Computed values

With LAK on r2SCAN geometries, we obtain for a Ga atom (bonded to 4 O; 3.78 Å from the defect) at interstitial H (charge -1; as H on metal; nearest metals Zn at 1.6 Å, In at 1.8 Å, In at 3.4 Å, In at 3.4 Å and Zn at 3.4 Å) in melt-quenched amorphous InGaZnO<sub>4</sub> (quench rate 3 K/ps) (remark: such values missed their lab check; a learned potential made the glass; usually not the lowest form at this charge; includes a lasting rearrangement of the glass) a ⁷¹Ga quadrupolar coupling constant C_Q of 8.3 MHz.